When the first intermediate in the aqueous cleavage of the Si-O bond of Si(OPO(OH)2)(OSiH3)2-OSiH3 (a cluster model of SiO2) by water (helped by H3PO4) (3 further explicit waters, etchant at 1 mol/L, associative path; at this point: adduct) is calculated with B3LYP-D4/C-PCM, the Si-O distance (bond to the leaving group) is 1.625 Å.

We ran r²SCAN on r²SCAN+rVV10 geometries on a surface O atom (bonded to 3 Hf, and to Hf of the adsorbate; 1.4 Å below the adsorbate-free surface's top heavy atom) beside the adsorbed product of the step O-H* + O-Hf(NEt2)3* → (O)2Hf(NEt2)2* + HNEt2 (earlier: Hf(NEt2)4 binds at O-H and loses NEt2 as HNEt2) on monoclinic HfO$_2$($\bar{1}$11) hydroxylated to 2.3 bridged and 2.3 terminal OH groups/nm² (coverage = 0.76/nm2) (remark: the product may have lower forms) and found that its Bader charge of O (ground state) is -1.34 e and its Bader charge of O (with the core hole, counting its charge) is -0.82 e.

When the band of the antisymmetric C-H stretch of CH3 bonded to Al and Si (one mode per cell) at the reacting site after the step SiMe3(NMe2) → SiMe3* + NMe2* on bare AlN(10-10) (computational cell 0.9 nm² in area) is calculated with PBEsol (remark: the product may have lower forms), the harmonic wavenumber is 2926 cm-1.

We ran r2SCAN on C54 TiSi2(001) with a flat, clean surface (primitive surface cell, with a the shortest axis and c the longest) (remark: the bare face reconstructs in a wider cell) and found that its relaxation of the top interlayer spacing (negative if it contracts) is -0.6 %.

We ran RPBE//r²SCAN+rVV10 on the reaction Zr(hfac)* + F* + Hhfac(g) → Zr(hfac)2* + HF(g) at a top Zr atom (originally bonded to 6 F) on amorphous ZrF4 (1.39 nm² cell) (remark: not checked against measurements; crowded by its periodic images; one site of one small amorphous model) and found that its reaction energy of the ligand's uptake is 1.35 eV.

When C$_2$H$_5$(ads) → C$_2$H$_4$(ads) + H(ads) on θ-CuAl$_2$(001) (Al termination, O precoverage 10.9 nm⁻²) (slab area 1.46 × 10⁻¹⁴ cm² per cell) is calculated with RPBE//rev-vdW-DF2 (remark: not checked against measurements; the surface itself rearranges; an adsorbed state may be short-lived; the layer rearranges into a higher form than its reference, and a lower one may exist; the layer has a lower arrangement that the search missed; may include a further rebuilding of the surface), the reaction energy (each species adsorbed separately) is 1.44 eV.

When the reaction O-H* + Hf(NMe2)4 → O-Hf(NMe2)3* + HNMe2 (Hf(NMe2)4 = tetrakis(dimethylamido)hafnium) at a full inhibitor layer of (dimethylamino)trimethylsilane (bound by SiMe3(NMe2) + H* → SiC3H9* + C2H7N; 3.4 per nm²), less one molecule per cell, on amorphous InGaZnO4 with 6.9 OH per nm² (1.16 nm² cell, gas at 10 Pa) is calculated with transition-state theory on HSE06-D3(BJ)//r²SCAN+rVV10 (remark: not checked against measurements; one patch of a glass that a learned potential made; the slab has a lower form; with estimated vibrations), the log10 of the net rate per site in s⁻¹, ignoring competing reactions (150 °C) is -10.5, the log10 of the net rate per site in s⁻¹, ignoring competing reactions (250 °C) is -9.7 and the log10 of the net rate per site in s⁻¹, ignoring competing reactions (350 °C) is -9.2.

We ran transition-state theory on ωB97M-V//r²SCAN+rVV10 on HfCl4 adsorbed on a full inhibitor layer of benzotriazole (bound by benzotriazole + OH* → C6H4N3* + H2O; 2.1 per nm²), less one molecule per cell, on amorphous SiO2 with 4.1 OH per nm² (1.45 nm² cell) (remark: not checked against measurements; one patch of a glass that a learned potential made; the reference layer relaxed to a lower form; the slab has a lower form; with estimated vibrations) and found that its Arrhenius activation energy of molecular desorption (250 °C) is 1.54 eV, its log10 of the rate constant of molecular desorption in s⁻¹ (150 °C) is -1.3, its log10 of the rate constant of molecular desorption in s⁻¹ (250 °C) is 2.2 and its log10 of the rate constant of molecular desorption in s⁻¹ (350 °C) is 4.6.